Relaxed structures from a DFT study of a free-standing (101) film of 6 cation layers cut from anatase (I41/amd) TiO2; 2×1 cell, bare, doped with 1 Al for Ti and 1 F for O per 39 Å² cell

They can include metastable forms, forms that only their symmetry keeps from distorting, and reference structures, such as a clean host or a free molecule. Many lattices were held, and may come from another functional. Learned potentials proposed many of the starting structures, and made any amorphous part.

A film (1 Al, 1 F, 47 O and 23 Ti atoms), relaxed in r2SCAN+rVV10:
72
Lattice="7.5494 0 0 1.8873 5.1251 0 0 0 33.8" pbc="T T F"
O 3.787 3.208 6.995
O 7.561 3.208 6.995
O 3.786 0.193 7.647
O 7.561 0.193 7.647
Ti 3.786 4.806 7.859
Ti 7.561 4.806 7.86
O 1.899 1.645 8.398
O 5.674 1.645 8.398
Ti 3.787 2.028 8.41
Ti 7.562 2.029 8.41
O 3.786 3.869 9.365
O 7.561 3.869 9.365
O 3.786 1.621 10.451
O 7.561 1.621 10.45
Ti 3.785 3.369 11.292
Ti 7.56 3.37 11.295
O 1.899 3.776 11.376
O 5.673 3.776 11.376
O 1.898 0.145 11.925
O 5.673 0.144 11.925
Ti 3.785 0.513 12.016
Ti 7.561 0.516 12.012
O 3.786 2.328 12.835
O 7.559 2.327 12.834
O 3.786 0.138 13.97
O 7.561 0.138 13.967
Ti 3.785 1.938 14.753
Ti 7.562 1.938 14.762
O 1.899 2.326 14.867
O 5.673 2.326 14.869
O 3.786 3.809 15.431
O 7.561 3.808 15.432
Ti 1.899 4.187 15.542
Ti 5.673 4.179 15.552
O 3.787 0.882 16.328
O 7.56 0.88 16.327
O 1.9 3.826 17.472
O 5.673 3.827 17.48
Ti 3.784 0.522 18.236
Ti 7.563 0.518 18.258
O 1.9 0.898 18.367
O 5.672 0.901 18.37
O 3.786 2.38 18.937
O 7.562 2.377 18.934
Ti 1.9 2.767 19.044
Ti 5.674 2.747 19.07
O 1.893 4.575 19.828
O 5.678 4.583 19.831
O 1.895 2.397 20.967
O 5.678 2.406 20.986
Ti 5.66 4.211 21.723
Ti 1.911 4.201 21.785
O 3.788 4.573 21.862
O 7.557 4.569 21.895
O 3.779 0.949 22.398
O 7.566 0.944 22.399
Ti 1.9 1.352 22.517
Ti 5.669 1.281 22.57
O 1.92 3.11 23.35
O 5.643 3.143 23.372
O 1.885 0.874 24.428
O 5.688 0.916 24.421
Ti 5.664 2.755 25.207
Ti 1.899 2.724 25.403
O 7.542 3.135 25.407
O 3.8 3.065 25.476
Al 7.556 4.94 25.832
Ti 3.787 5.06 25.937
O 5.7 4.572 26.042
O 1.864 4.563 26.072
F 5.682 1.361 26.766
O 1.88 1.528 26.805

A film (1 Al, 1 F, 47 O and 23 Ti atoms), relaxed in r2SCAN+rVV10:
72
Lattice="7.5494 0 0 1.8873 5.1251 0 0 0 33.8" pbc="T T F"
O 3.768 3.204 7.004
O 7.542 3.204 7.004
O 3.768 0.188 7.657
O 7.542 0.188 7.657
Ti 3.768 4.802 7.871
Ti 7.542 4.802 7.871
O 1.88 1.641 8.407
O 5.655 1.641 8.407
Ti 3.768 2.025 8.417
Ti 7.543 2.025 8.418
O 3.768 3.862 9.375
O 7.543 3.862 9.375
O 3.769 1.613 10.459
O 7.543 1.613 10.459
Ti 3.769 3.362 11.307
Ti 7.544 3.361 11.308
O 1.882 3.767 11.386
O 5.657 3.767 11.386
O 1.882 0.136 11.933
O 5.657 0.136 11.934
Ti 3.769 0.509 12.017
Ti 7.543 0.509 12.019
O 3.77 2.316 12.845
O 7.545 2.315 12.845
O 3.77 0.123 13.975
O 7.545 0.122 13.976
Ti 3.771 1.921 14.774
Ti 7.547 1.919 14.777
O 1.884 2.307 14.879
O 5.659 2.307 14.878
O 3.771 3.792 15.439
O 7.546 3.792 15.438
Ti 1.883 4.172 15.546
Ti 5.659 4.171 15.542
O 3.771 0.858 16.338
O 7.547 0.857 16.34
O 1.882 3.794 17.481
O 5.661 3.796 17.476
Ti 3.768 0.485 18.271
Ti 7.549 0.481 18.28
O 1.884 0.863 18.381
O 5.659 0.861 18.381
O 3.77 2.346 18.938
O 7.548 2.346 18.947
Ti 1.885 2.74 19.048
Ti 5.659 2.732 19.034
O 1.894 4.529 19.843
O 5.65 4.53 19.839
O 1.891 2.341 20.99
O 5.653 2.335 20.962
Ti 1.879 4.132 21.82
Ti 5.667 4.139 21.792
O 3.774 4.513 21.908
O 7.546 4.516 21.862
O 3.774 0.882 22.427
O 7.547 0.881 22.429
Ti 1.883 1.271 22.512
Ti 5.659 1.289 22.495
O 5.687 3.027 23.345
O 1.86 3.059 23.379
O 5.657 0.764 24.423
O 1.897 0.85 24.458
Al 1.879 2.67 25.245
O 3.758 3.026 25.318
Ti 5.719 2.583 25.385
O 7.567 2.95 25.41
Ti 3.764 4.848 25.828
Ti 7.563 4.927 25.916
O 1.902 4.421 26.082
O 5.645 4.432 26.141
O 5.661 1.393 26.796
F 1.914 1.529 26.753

A film (1 Al, 1 F, 47 O and 23 Ti atoms), relaxed in r2SCAN+rVV10:
72
Lattice="7.5494 0 0 1.8873 5.1251 0 0 0 33.8" pbc="T T F"
O 3.777 3.141 7.01
O 7.552 3.141 7.009
O 3.777 0.128 7.66
O 7.551 0.128 7.66
Ti 3.777 4.74 7.874
Ti 7.551 4.74 7.873
O 1.89 1.578 8.415
O 5.664 1.578 8.414
Ti 3.777 1.962 8.427
Ti 7.552 1.962 8.425
O 3.777 3.804 9.38
O 7.55 3.804 9.379
O 3.777 1.559 10.468
O 7.551 1.56 10.466
Ti 3.775 3.308 11.311
Ti 7.549 3.312 11.309
O 1.888 3.717 11.389
O 5.663 3.716 11.392
O 1.888 0.084 11.941
O 5.663 0.083 11.942
Ti 3.775 0.455 12.033
Ti 7.552 0.456 12.025
O 7.551 2.268 12.849
O 3.774 2.268 12.851
O 3.775 0.08 13.987
O 7.551 0.08 13.983
Ti 3.776 1.877 14.779
Ti 7.549 1.885 14.775
O 1.889 2.27 14.884
O 5.662 2.269 14.883
O 3.775 3.751 15.45
O 7.551 3.751 15.447
Ti 1.889 4.131 15.55
Ti 5.661 4.126 15.567
O 3.778 0.821 16.347
O 7.547 0.825 16.342
O 1.889 3.773 17.488
O 5.664 3.762 17.492
Ti 3.773 0.44 18.276
Ti 7.552 0.472 18.27
O 1.891 0.845 18.381
O 5.661 0.832 18.397
O 3.774 2.317 18.951
O 7.554 2.322 18.951
Ti 1.896 2.714 19.042
Ti 5.656 2.687 19.082
O 1.902 4.528 19.846
O 5.648 4.503 19.85
O 5.663 2.321 21.002
O 1.899 2.374 20.985
Ti 5.693 4.034 21.779
Ti 1.862 4.167 21.789
O 3.811 4.621 21.915
O 7.517 4.627 21.894
F 3.828 1.041 22.449
O 7.515 0.959 22.439
Ti 1.73 1.318 22.521
Al 5.688 1.281 22.551
O 5.671 3.018 23.336
O 1.869 3.1 23.343
O 5.635 0.79 24.345
O 1.951 0.836 24.41
Ti 5.67 2.646 25.328
Ti 1.903 2.663 25.391
O 3.782 3.039 25.385
O 7.563 3.019 25.385
Ti 3.798 5 25.912
Ti 7.552 4.994 25.856
O 1.902 4.504 26.096
O 5.671 4.481 26.1
O 5.669 1.452 26.732
O 1.898 1.465 26.791

A film (1 Al, 1 F, 47 O and 23 Ti atoms), relaxed in r2SCAN+rVV10:
72
Lattice="7.5494 0 0 1.8873 5.1251 0 0 0 33.8" pbc="T T F"
O 3.766 3.177 7.008
O 7.542 3.177 7.007
O 3.767 0.162 7.659
O 7.542 0.162 7.659
Ti 3.767 4.775 7.875
Ti 7.541 4.776 7.873
O 1.88 1.614 8.412
O 5.655 1.614 8.41
Ti 3.767 1.998 8.423
Ti 7.542 1.998 8.421
O 3.769 3.836 9.379
O 7.542 3.837 9.378
O 3.77 1.589 10.465
O 7.543 1.59 10.462
Ti 3.77 3.336 11.312
Ti 7.543 3.341 11.309
O 1.882 3.745 11.387
O 5.657 3.743 11.391
O 1.883 0.113 11.937
O 5.657 0.112 11.939
Ti 3.768 0.486 12.027
Ti 7.545 0.485 12.019
O 7.547 2.294 12.847
O 3.769 2.292 12.85
O 3.769 0.1 13.985
O 7.549 0.102 13.977
Ti 3.777 1.897 14.786
Ti 7.543 1.906 14.773
O 1.885 2.287 14.885
O 5.659 2.292 14.878
O 7.545 3.771 15.444
O 3.774 3.773 15.452
Ti 1.886 4.149 15.54
Ti 5.659 4.156 15.562
O 3.79 0.837 16.345
O 7.532 0.841 16.338
O 1.883 3.782 17.473
O 5.663 3.777 17.506
Ti 3.778 0.461 18.3
Ti 7.547 0.479 18.263
O 1.886 0.861 18.353
O 5.665 0.85 18.417
O 7.547 2.333 18.949
O 3.778 2.328 18.967
Ti 1.888 2.717 19.022
Ti 5.661 2.723 19.08
O 1.912 4.515 19.828
O 5.644 4.54 19.854
O 1.871 2.313 20.957
O 5.685 2.412 21.057
Al 5.655 4.186 21.684
Ti 1.958 4.121 21.758
O 7.534 4.507 21.822
O 3.8 4.466 21.855
O 3.771 0.833 22.373
O 7.562 0.835 22.439
Ti 5.651 1.144 22.396
Ti 1.916 1.238 22.461
O 1.909 3.018 23.34
F 5.66 3.258 23.362
O 1.928 0.813 24.419
O 5.64 0.968 24.391
Ti 1.903 2.69 25.307
O 7.544 3.103 25.328
O 3.792 3.071 25.414
Ti 5.665 2.694 25.454
Ti 7.558 5.035 25.849
Ti 3.78 5.055 25.936
O 1.878 4.537 26.068
O 5.686 4.546 26.164
O 1.856 1.532 26.768
O 5.704 1.493 26.793

A film (1 Al, 1 F, 47 O and 23 Ti atoms), relaxed in r2SCAN+rVV10:
72
Lattice="7.5494 0 0 1.8873 5.1251 0 0 0 33.8" pbc="T T F"
O 3.779 3.138 7.004
O 7.554 3.139 7.005
O 3.779 0.126 7.654
O 7.554 0.125 7.654
Ti 3.779 4.738 7.863
Ti 7.554 4.738 7.868
O 1.892 1.577 8.408
O 5.667 1.576 8.409
Ti 3.779 1.958 8.423
Ti 7.554 1.96 8.422
O 3.779 3.805 9.372
O 7.552 3.803 9.374
O 3.779 1.559 10.462
O 7.553 1.558 10.461
Ti 3.776 3.307 11.292
Ti 7.554 3.309 11.303
O 1.891 3.715 11.382
O 5.664 3.714 11.385
O 1.89 0.083 11.934
O 5.665 0.081 11.937
Ti 3.777 0.444 12.036
Ti 7.554 0.454 12.027
O 3.776 2.271 12.842
O 7.553 2.269 12.843
O 3.776 0.085 13.984
O 7.553 0.083 13.98
Ti 3.772 1.889 14.741
Ti 7.554 1.885 14.77
O 1.891 2.272 14.88
O 5.662 2.277 14.875
O 3.775 3.757 15.443
O 7.552 3.752 15.446
Ti 1.889 4.135 15.563
Ti 5.663 4.108 15.585
O 3.788 0.839 16.334
O 7.54 0.834 16.336
O 1.892 3.79 17.489
O 5.66 3.786 17.5
Ti 3.767 0.487 18.197
Ti 7.561 0.479 18.273
O 1.893 0.862 18.366
O 5.659 0.85 18.404
O 7.551 2.338 18.936
O 3.775 2.336 18.951
Ti 1.892 2.731 19.071
Ti 5.661 2.661 19.139
O 1.904 4.548 19.847
O 5.65 4.55 19.837
O 1.86 2.372 20.969
O 5.683 2.375 21.029
Ti 5.674 4.254 21.642
Ti 1.876 4.217 21.818
O 3.786 4.544 21.902
O 7.537 4.569 21.903
O 3.793 0.948 22.401
O 7.528 0.921 22.449
Al 5.658 1.229 22.501
Ti 1.9 1.314 22.486
F 5.646 3.037 23.363
O 1.897 3.064 23.364
O 1.916 0.798 24.426
O 5.634 0.86 24.376
Ti 1.897 2.634 25.347
O 3.783 3.005 25.414
O 7.531 3.016 25.35
Ti 5.649 2.596 25.465
Ti 7.542 4.949 25.829
Ti 3.774 4.995 25.924
O 1.874 4.475 26.08
O 5.667 4.469 26.137
O 5.673 1.402 26.796
O 1.863 1.457 26.788

A film (1 Al, 1 F, 47 O and 23 Ti atoms), relaxed in r2SCAN+rVV10:
72
Lattice="7.5494 0 0 1.8873 5.1251 0 0 0 33.8" pbc="T T F"
O 3.758 3.192 7.015
O 7.534 3.186 7.03
O 3.757 0.171 7.674
O 7.534 0.169 7.688
Ti 3.755 4.787 7.891
Ti 7.536 4.783 7.903
O 1.87 1.624 8.425
O 5.647 1.624 8.429
Ti 3.759 2.004 8.419
Ti 7.533 2.016 8.445
O 3.759 3.837 9.392
O 7.533 3.842 9.401
O 3.755 1.581 10.46
O 7.539 1.6 10.498
Ti 3.752 3.336 11.312
Ti 7.54 3.318 11.364
O 1.876 3.745 11.406
O 5.641 3.721 11.405
O 1.874 0.1 11.939
O 5.645 0.117 11.937
Ti 3.757 0.466 11.991
Ti 7.531 0.48 12.048
O 3.725 2.261 12.851
O 7.563 2.312 12.899
O 3.782 0.042 13.965
O 7.537 0.133 13.979
Ti 3.926 1.862 14.738
Al 7.517 1.885 14.717
F 1.825 2.119 14.833
O 5.691 2.204 14.849
O 3.728 3.662 15.381
O 7.578 3.656 15.394
Ti 5.685 4.118 15.52
Ti 1.849 4.244 15.543
O 3.761 0.788 16.305
O 7.54 0.841 16.297
O 1.893 3.782 17.447
O 5.643 3.756 17.449
Ti 3.761 0.455 18.248
Ti 7.549 0.482 18.224
O 1.882 0.844 18.348
O 5.652 0.838 18.35
O 3.765 2.319 18.912
O 7.544 2.331 18.9
Ti 1.884 2.729 19.016
Ti 5.653 2.703 19.017
O 1.881 4.514 19.81
O 5.653 4.505 19.81
O 1.877 2.32 20.941
O 5.657 2.318 20.945
Ti 1.88 4.132 21.761
Ti 5.653 4.127 21.772
O 3.767 4.5 21.853
O 7.541 4.501 21.854
O 3.766 0.87 22.401
O 7.541 0.869 22.404
Ti 1.878 1.279 22.481
Ti 5.653 1.272 22.483
O 1.88 3.024 23.326
O 5.653 3.024 23.329
O 1.881 0.776 24.412
O 5.653 0.777 24.414
Ti 1.88 2.615 25.367
Ti 5.654 2.615 25.371
O 3.767 2.999 25.38
O 7.541 2.999 25.379
Ti 3.767 4.963 25.917
Ti 7.541 4.962 25.918
O 1.879 4.452 26.13
O 5.654 4.451 26.133
O 1.878 1.437 26.782
O 5.654 1.435 26.785

A film (1 Al, 1 F, 47 O and 23 Ti atoms), relaxed in r2SCAN+rVV10:
72
Lattice="7.5494 0 0 1.8873 5.1251 0 0 0 33.8" pbc="T T F"
O 3.779 3.181 7.014
O 7.556 3.16 7.017
O 3.777 0.145 7.669
O 7.557 0.145 7.684
Ti 3.776 4.769 7.911
Ti 7.556 4.756 7.877
O 1.894 1.601 8.413
O 5.665 1.605 8.411
Ti 3.783 1.988 8.4
Ti 7.551 1.984 8.444
O 3.774 3.801 9.405
O 7.556 3.828 9.384
O 3.768 1.544 10.447
O 7.568 1.572 10.47
Ti 7.559 3.295 11.314
Ti 3.775 3.335 11.355
O 1.898 3.715 11.422
O 5.661 3.703 11.383
O 5.661 0.093 11.94
Ti 3.793 0.478 11.925
O 1.898 0.063 11.97
Ti 7.54 0.461 12.09
O 7.546 2.293 12.849
O 3.786 2.175 12.863
O 7.548 0.135 13.972
F 5.664 5.048 13.96
Ti 7.53 1.972 14.808
Ti 3.793 2.045 14.862
O 1.884 2.351 14.861
O 5.674 2.363 14.898
O 7.533 3.84 15.438
O 3.798 3.802 15.468
Al 5.676 4.129 15.616
Ti 1.837 4.184 15.567
O 3.767 0.789 16.232
O 7.566 0.879 16.331
O 5.686 3.784 17.436
O 1.873 3.807 17.471
Ti 3.783 0.484 18.21
Ti 7.554 0.496 18.274
O 1.896 0.87 18.343
O 5.665 0.873 18.331
O 7.557 2.343 18.939
O 3.778 2.352 18.878
Ti 1.898 2.729 19.03
Ti 5.664 2.752 18.986
O 1.897 4.54 19.825
O 5.664 4.543 19.788
O 1.908 2.348 20.949
O 5.653 2.352 20.939
Ti 1.891 4.159 21.78
Ti 5.667 4.151 21.757
O 7.553 4.529 21.846
O 3.781 4.531 21.855
O 3.78 0.896 22.404
O 7.554 0.9 22.4
Ti 1.896 1.299 22.486
Ti 5.663 1.308 22.473
O 1.89 3.053 23.333
O 5.669 3.055 23.323
O 1.892 0.805 24.415
O 5.669 0.807 24.41
Ti 1.892 2.645 25.373
Ti 5.667 2.644 25.366
O 3.78 3.029 25.379
O 7.554 3.029 25.38
Ti 3.781 4.991 25.92
Ti 7.554 4.993 25.914
O 1.892 4.48 26.133
O 5.667 4.482 26.129
O 1.892 1.464 26.786
O 5.666 1.466 26.781

A film (1 Al, 1 F, 47 O and 23 Ti atoms), relaxed in r2SCAN+rVV10:
72
Lattice="7.5494 0 0 1.8873 5.1251 0 0 0 33.8" pbc="T T F"
O 7.526 3.147 7.028
O 3.765 3.15 7.014
O 3.76 0.131 7.68
O 7.532 0.135 7.67
Ti 3.753 4.748 7.881
Ti 7.539 4.746 7.897
O 1.87 1.586 8.416
O 5.648 1.586 8.434
Ti 3.759 1.966 8.425
Ti 7.534 1.975 8.443
O 3.737 3.81 9.386
O 7.556 3.803 9.397
O 3.752 1.561 10.458
O 7.541 1.558 10.502
Ti 3.755 3.324 11.309
Ti 7.537 3.299 11.347
O 1.875 3.715 11.439
O 5.645 3.725 11.367
O 1.87 0.083 11.954
O 5.649 0.083 11.96
Ti 3.762 0.454 11.998
Ti 7.531 0.463 12.068
O 3.783 2.257 12.836
O 7.514 2.282 12.88
O 3.754 0.054 13.965
O 7.545 0.14 14.064
Ti 3.815 1.862 14.74
Al 7.527 1.922 14.689
O 1.856 2.25 14.829
O 5.669 2.212 14.865
O 3.77 3.704 15.437
O 7.528 3.688 15.406
Ti 1.862 4.007 15.436
Ti 5.672 4.077 15.492
O 3.764 0.799 16.323
F 7.542 1.015 16.336
O 1.869 3.886 17.439
O 5.654 3.773 17.463
Ti 3.769 0.48 18.194
Ti 7.528 0.466 18.341
O 1.868 0.886 18.327
O 5.654 0.861 18.35
O 3.754 2.35 18.891
O 7.543 2.363 18.924
Ti 1.879 2.725 18.987
Ti 5.644 2.745 19.009
O 5.635 4.528 19.815
O 1.888 4.552 19.833
O 1.879 2.348 20.936
O 5.644 2.33 20.946
Ti 5.654 4.143 21.749
Ti 1.868 4.129 21.812
O 3.76 4.514 21.863
O 7.537 4.508 21.856
O 3.761 0.883 22.4
O 7.536 0.884 22.404
Ti 1.876 1.275 22.467
Ti 5.646 1.298 22.483
O 1.873 3.033 23.336
O 5.649 3.032 23.33
O 1.873 0.786 24.409
O 5.65 0.779 24.413
Ti 1.872 2.615 25.382
Ti 5.65 2.619 25.365
O 3.76 3.001 25.381
O 7.537 3 25.386
Ti 3.761 4.962 25.908
Ti 7.536 4.969 25.918
O 1.874 4.455 26.132
O 5.648 4.456 26.124
O 1.875 1.432 26.786
O 5.647 1.44 26.783
